Simulation summary

Within DLPNO-CCSD(T)/CBS//B3LYP-D4 plus ωB97M-V/SMD solvation, Si-Si scission by F⁻(aq) (Si model cluster: SiH2(SiH3)-SiH3) (2 further explicit waters, etchant at 1 mol/L, associative path) (remark: this method missed its lab check; no saddle was found, so a constrained structure stands in for it) is found to have a relative Gibbs energy of TS2 (Si-Si cleavage, 25 °C, separated reactants = 0) of 88.1 kJ mol⁻¹.
Within ωB97M-V/SMD//B3LYP-D4, the aqueous-phase F⁻ attack that cleaves the Si–N bond of the SiN_x model cluster SiF3-NHSiH3 (2 further explicit waters, etchant at 1 mol/L, associative path) (remark: this method missed its lab check; in ωB97M-V/SMD it lies below a neighboring minimum, so is no barrier from that side) is found to have a ΔG‡(TS2) with respect to the separated reactants for Si–O bond formation at 25 °C of -13.7 kJ mol⁻¹.
the aqueous cleavage of the Zr-N bond of Zr(OH)3-NHZr(OH)3 (a cluster model of the oxidised surface of a nitride of Zr) by HCl (3 further explicit waters, etchant at 1 mol/L, its parts already together, a path on which the metal first binds the new group) was studied in ωB97M-V/SMD//B3LYP-D4 (remark: this method missed its lab check; includes the metal's uptake of water; the metal may hold too few waters; forms with a further bridge, which can be much lower, were left out), where its relative free energy of TS2 at 25 °C (Zr-N cleavage, separated reactants taken as zero) equals -144.7 kJ mol⁻¹.
Within ωB97M-V/SMD//B3LYP-D4, the attack of acetic acid on the Si-N bond of the silicon nitride model cluster SiF3-N(SiH3)2 in aqueous solution, cleaving that bond (3 further explicit waters, etchant at 1 mol/L, associative path) (remark: this method missed its lab check; in ωB97M-V/SMD it lies below a neighboring minimum, so is no barrier from that side) is found to have a TS2 free energy referenced to the free reactants (H-transfer step, T = 25 °C) of 9.0 kJ mol⁻¹.
the aqueous oxidation of the Si-Sb bond of SiH2(OH)-SbH2 (a cluster model of antimony-doped silicon) by H2O2 with HCl (3 further explicit waters, etchant at 1 mol/L, its parts already together, multistep oxidation) was studied in ωB97M-V/SMD//B3LYP-D4 (remark: this method missed its lab check; probably too high, as this functional overestimates saddles with a long O-O bond), where its Gibbs energy of the second transition state relative to the separated reactants, Sb-O forms, Si-Sb breaks, O-O breaks and 3 H transfers, 25 °C equals 95.7 kJ mol⁻¹.
the aqueous cleavage of the Ti-N bond of Ti(NH2)3-NHTi(NH2)3 (a cluster model of a nitrogen-rich nitride of Ti) by HF2⁻ (3 further explicit waters, etchant at 1 mol/L, a path on which the metal first binds the new group) was studied in r2SCAN-D4/SMD//B3LYP-D4 (remark: this method missed its lab check; no saddle was found, so a constrained structure stands in for it; includes the metal's uptake of water; the metal may hold too few waters; forms with a further bridge, which can be much lower, were left out), where its relative free energy of TS2 at 25 °C (Ti-N cleavage, separated reactants taken as zero) equals -338.8 kJ mol⁻¹.
Within ωB97M-V/SMD//B3LYP-D4, the aqueous cleavage of the Zr-O bond of Zr(OH)3-OSi(OH)3 (a cluster model of a silicate of Zr) by HF with H3O⁺ (3 further explicit waters, etchant at 1 mol/L, its parts already together, a path on which the metal first binds the new group) (remark: this method missed its lab check; includes the metal's uptake of water; the metal may hold too few waters; forms with a further bridge, which can be much lower, were left out) is found to have a G_rel of the 2nd TS (3 H transfers, T = 25 °C, zero at isolated reactants) of -84.8 kJ mol⁻¹ and a ΔG‡ for Zr-O bond cleavage via TS3 measured from the separated reactants at 25 °C of -68.1 kJ mol⁻¹.
Within PBE0-D3(BJ)/SMD//B3LYP-D4, the aqueous cleavage of the Si-O bond of Si(CH3)(OH)2-OSi(OH)3 (a cluster model of a low-k organosilicate) by H2F3⁻ (3 further explicit waters, etchant at 1 mol/L, associative path) (remark: this method missed its lab check; in ωB97M-V/SMD it lies below a neighboring minimum, so is no barrier from that side) is found to have a TS2 free energy referenced to the free reactants (H-transfer step, T = 25 °C) of 48.5 kJ mol⁻¹.